{"formula": "Zn2SrAs2", "sg": "P-3m1", "case": "in the SrZn2Sb2 lattice", "xc": "PBEsol", "average nearest-neighbor distance [Å]": 2.787, "mean bond length between the As site and its 4 nearest neighbours [Å]": 2.674}
{"formula": "ordered Si0.5Sn0.5", "sg": "P-6m2", "case": "(0001) biaxial strain, ε∥ = +2.25%, ε⊥ = 0", "xc": "r2SCAN", "average nearest-neighbor distance [Å]": 2.516, "shortest bond length from Sn to its first coordination sphere [Å]": 2.647, "longest Sn bond length in the first coordination shell [Å]": 2.863}
{"formula": "fluorite-type LaH2", "sg": "Fm-3m", "case": "+1% biaxial strain in the (001) plane, other dimensions held", "xc": "PBEsol", "average nearest-neighbor distance [Å]": 2.439, "shortest bond length from La to its first coordination sphere [Å]": 2.439, "longest La bond length in the first coordination shell [Å]": 2.439}
{"formula": "zinc-blende AlAs", "sg": "F-43m", "case": "+1.5% biaxial strain in the (110) plane, other dimensions held", "xc": "PBEsol", "average nearest-neighbor distance [Å]": 2.478, "shortest bond length from As to its first coordination sphere [Å]": 2.478, "longest As bond length in the first coordination shell [Å]": 2.489}
{"formula": "AgBaSb", "sg": "P6_3/mmc", "case": "in the BaAgBi lattice", "xc": "PBEsol", "average nearest-neighbor distance [Å]": 3.109, "mean bond length between the Sb site and its 3 nearest neighbours [Å]": 2.841}
{"formula": "w-BN", "sg": "P63mc", "case": "+4.5% shear strain between [1-100] and [0001]", "xc": "PBEsol", "average nearest-neighbor distance [Å]": 1.547, "shortest bond length from N to its first coordination sphere [Å]": 1.544, "longest N bond length in the first coordination shell [Å]": 1.579}
{"formula": "HgLi", "sg": "Pm-3m", "case": "in the LiPb lattice", "xc": "PBEsol", "average nearest-neighbor distance [Å]": 3.040, "mean bond length between the Hg site and its 8 nearest neighbours [Å]": 3.040}
{"formula": "ScP", "sg": "Fm-3m", "case": "in the ScAs lattice", "xc": "PBEsol", "average nearest-neighbor distance [Å]": 2.708, "mean bond length between the P site and its 6 nearest neighbours [Å]": 2.708}
{"formula": "Sb3AlP4", "sg": "P-4m2", "case": "in the In3AlP4 lattice", "xc": "PBEsol", "average nearest-neighbor distance [Å]": 2.464, "mean bond length between the Sb site and its 4 nearest neighbours [Å]": 2.580}
{"formula": "TiSi3C4", "sg": "P-4m2", "case": "(001) biaxial strain, ε∥ = +2%, ε⊥ = 0", "xc": "PBEsol", "average nearest-neighbor distance [Å]": 1.931, "shortest bond length from Si to its first coordination sphere [Å]": 1.912, "longest Si bond length in the first coordination shell [Å]": 1.935}
{"formula": "ordered Zr0.75Hf0.25N", "sg": "Cmmm", "case": "in the Zr3TiN4 lattice", "xc": "PBEsol", "average nearest-neighbor distance [Å]": 2.226, "mean bond length between the Hf site and its 6 nearest neighbours [Å]": 2.214}
{"formula": "AuAl2", "sg": "Fm-3m", "case": "on the lattice of PtAl2", "xc": "PBEsol", "average nearest-neighbor distance [Å]": 2.551, "mean bond length between the Au site and its 8 nearest neighbours [Å]": 2.551}
{"formula": "SnV3", "sg": "Pm-3n", "case": "in the Nb3Sn lattice", "xc": "r2SCAN", "average nearest-neighbor distance [Å]": 2.731, "mean bond length between the V site and its 14 nearest neighbours [Å]": 3.083}
{"formula": "CaF2", "sg": "Fm-3m", "xc": "PBEsol", "remark": "doubtful", "average nearest-neighbor distance [Å]": 2.349}
{"formula": "MgZnO2", "sg": "P4/mmm", "case": "+3% shear strain between [001] and [100]", "xc": "PBEsol", "average nearest-neighbor distance [Å]": 2.119, "shortest bond length from Mg to its first coordination sphere [Å]": 2.119, "longest Mg bond length in the first coordination shell [Å]": 2.123}
{"formula": "Sn3Si5", "sg": "P-4m2", "case": "on the lattice of Ge3Si5", "xc": "PBEsol", "average nearest-neighbor distance [Å]": 2.367, "mean bond length between the Sn site and its 4 nearest neighbours [Å]": 2.430}
{"formula": "InAu2Zr", "sg": "Fm-3m", "case": "in the ZrCu2In lattice", "xc": "PBEsol", "average nearest-neighbor distance [Å]": 2.748, "mean bond length between the Au site and its 8 nearest neighbours [Å]": 2.748}
{"formula": "2H-GeC", "case": "(0001) biaxial strain, ε∥ = +2%, ε⊥ = 0", "xc": "PBEsol", "average nearest-neighbor distance [Å]": 2.002, "shortest bond length from C to its first coordination sphere [Å]": 2.002, "longest C bond length in the first coordination shell [Å]": 2.011}
{"formula": "Cu5Ca", "sg": "P6/mmm", "case": "in the CaPd5 lattice", "xc": "PBEsol", "average nearest-neighbor distance [Å]": 2.709, "average distance from the Cu site to the atoms in its nearest-neighbour shell [Å]": 2.654}
{"formula": "HfVMoC2", "sg": "R3m", "case": "on the lattice of TiVMoC2", "xc": "PBEsol", "average nearest-neighbor distance [Å]": 2.071, "mean bond length between the Hf site and its 3 nearest neighbours [Å]": 2.159}
{"formula": "L12 InAg3", "case": "(001)-plane biaxial strain: -1%", "xc": "PBEsol", "average nearest-neighbor distance [Å]": 2.898, "shortest bond length from In to its first coordination sphere [Å]": 2.898}
{"formula": "AuI", "sg": "F-43m", "xc": "r2SCAN", "remark": "doubtful", "average nearest-neighbor distance [Å]": 2.795, "a-axis lattice constant [Å]": 6.455, "mean bond length between the Au site and its 4 nearest neighbours [Å]": 2.795}
{"formula": "MgHgS2", "sg": "P-4m2", "case": "-3% uniaxial strain along [001], other dimensions held", "xc": "PBEsol", "average nearest-neighbor distance [Å]": 2.447, "shortest bond length from S to its first coordination sphere [Å]": 2.422, "longest S bond length in the first coordination shell [Å]": 2.522}
{"formula": "ordered In0.5Al0.5N", "sg": "R3m", "case": "(0001) biaxial strain, ε∥ = +3%, ε⊥ = 0", "xc": "PBEsol", "average nearest-neighbor distance [Å]": 1.984, "shortest bond length from N to its first coordination sphere [Å]": 1.883, "longest N bond length in the first coordination shell [Å]": 2.204}
{"formula": "zinc-blende BP", "sg": "F-43m", "case": "+1.5% uniaxial strain along [111], other dimensions held", "xc": "PBEsol", "average nearest-neighbor distance [Å]": 1.962, "shortest bond length from P to its first coordination sphere [Å]": 1.962, "longest P bond length in the first coordination shell [Å]": 1.979}
{"formula": "LaSe", "sg": "Fm-3m", "case": "in the LaTe lattice", "xc": "PBEsol", "average nearest-neighbor distance [Å]": 3.195, "mean bond length between the Se site and its 6 nearest neighbours [Å]": 3.195}
{"formula": "NbVCN", "sg": "P3m1", "case": "in the HfNbCN lattice", "xc": "PBEsol", "average nearest-neighbor distance [Å]": 2.212, "mean bond length between the V site and its 6 nearest neighbours [Å]": 2.209}
{"formula": "delafossite AgInO2", "sg": "R-3m", "case": "+1% biaxial strain in the (0001) plane, other dimensions held", "xc": "PBEsol", "average nearest-neighbor distance [Å]": 2.102, "shortest bond length from In to its first coordination sphere [Å]": 2.186, "longest In bond length in the first coordination shell [Å]": 2.186}
{"formula": "InAs", "sg": "P6_3mc", "case": "in the InSb lattice", "xc": "PBEsol", "average nearest-neighbor distance [Å]": 2.818, "mean bond length between the As site and its 4 nearest neighbours [Å]": 2.823}
{"formula": "ordered Sc0.5In0.5N", "sg": "P4/mmm", "case": "[001], [110] shear strain component = +3.6%", "xc": "PBEsol", "average nearest-neighbor distance [Å]": 2.272, "shortest bond length from In to its first coordination sphere [Å]": 2.272, "longest In bond length in the first coordination shell [Å]": 2.301}
{"formula": "2H-SnS2", "sg": "P-3m1", "case": "(0001) biaxial strain, ε∥ = -1.5%, ε⊥ = 0", "xc": "PBE+D3(BJ)", "average nearest-neighbor distance [Å]": 2.566, "shortest bond length from Sn to its first coordination sphere [Å]": 2.566, "longest Sn bond length in the first coordination shell [Å]": 2.566}
{"formula": "GaAlN2", "sg": "R-3m", "case": "on the lattice of ScAlN2", "xc": "PBEsol", "average nearest-neighbor distance [Å]": 2.123, "mean bond length between the Ga site and its 6 nearest neighbours [Å]": 2.167}